AlBNAs [Pmm2] was studied in MS-B86bl, where its V/N equals 12.3 A^3/atom.
Within DFT-r2SCAN, HgPbS<sub>2</sub> [P-4m2] is found to have a V/N of 30.6 A^3/atom.
Rb<sub>3</sub>NaH<sub>4</sub>Po<sub>4</sub> [Imm2] was studied in HISS, where its V/N equals 32.5 A^3/atom.
Within DFT-r2SCAN, MgHgSn<sub>2</sub>As<sub>4</sub> [I-4] is found to have a V/N of 28.0 A^3/atom.
Mg<sub>2</sub>Cd<sub>2</sub>HgSe<sub>5</sub> [Imm2] was studied in DFT (LDA), where its V/N equals 27.0 A^3/atom.
FePdPt<sub>2</sub> [P4/mmm] was studied in DFT-r2SCAN, where its V/N equals 14.6 A^3/atom.
Within r2SCAN+rVV10, W<sub>2</sub>O<sub>2</sub>I<sub>7</sub>Br [P1] is found to have a V/N of 30.4 A^3/atom.
Sn<sub>2</sub>Ge<sub>3</sub>SeTe<sub>4</sub> [R3m] was studied in rVV10, where its V/N equals 30.2 A^3/atom.